Compound; Space group; System; Method; Remark; Result; measured
SnHfO₄; #65; -; hybrid DFT (HSE06); -; calculated electronic band gap 4.29 eV; -
RbO4Cl; Cmcm; -; MACE-MPA-0 (machine-learned potential); -; softest optical mode frequency at q = 0 (negative if unstable) -31.00 cm⁻¹; -
TiCsCl₃; #194; (0001) biaxial strain, ε∥ = -1.5%, ε⊥ = 0; PET-OMat-S (machine-learned potential); -; "energy difference ΔE with respect to the unstrained lattice 1.091 meV per atom; mean biaxial stress (tension positive) -0.446 GPa"; -
TiSi₂O₆; #21; (100) biaxial strain, ε = -0.75%; RPBE+U; -; hole conductivity effective mass (directional harmonic mean) 2.215 m0; -
SnCuBi₂; #6; -; DFT (r2SCAN); doubtful; avg. Fermi velocity vF 8.982 10⁵ m/s; -
Sr₂CP₂Cl₂; #12; (001) biaxial strain, ε = -3%; GLLB-SC; doubtful; average electron effective mass 2.70 m0; -
Cu₂PI; #187; P = 6 GPa; r²SCAN+rVV10; -; average DOS within approximately ±0.4 eV of the Fermi level 0.328 states/eV per atom; -
Al₂NbCs₃C₃; #189; -; DFT (PBE); -; bulk modulus B0 51 GPa; -
NiPt₅Ge₃Si; #38; -2% strain applied along the [100] axis; DFT (PBEsol); -; "lattice constant a 7.217 Å; b lattice parameter 3.497 Å; unit-cell edge length c 12.04 Å; density 13.99 g cm⁻³; avg. NN distance rNN 2.454 Å; distance from germanium to the closest atom in its first coordination shell 2.453 Å"; -
NbWAl10; P312; +3% biaxial strain in the (0001) plane, other dimensions held; PW91; doubtful; average DOS within approximately ±0.4 eV of the Fermi level 0.311 states/eV per atom; -
ordered Cd₀.₅Mg₀.₅S₀.₅Se₀.₅; #25; -; DFT (PBEsol); -; volume 25.3 Å³/atom; -
TiN; -; -0.5% strain applied along the [001] axis; DFT (LDA); -; calculated electronic band gap 0.00 eV; unstrained TiN (rock-salt (B1), Fm-3m): band gap 0 eV (a metal, no gap)